DFT results

r2SCAN+rVV10 run on Br1 I1 O1 Pa1 in #160 finished: net spin moment = 0.2 Bohr magnetons per atom
HSE06 run on Cs1 Sm1 Te3 Zn1(0 1 0) in #63, outermost layer Cs, subsurface 2 Te, from the bulk band edges (remark: 4f levels left out) finished: ionization potential = 3.3 eV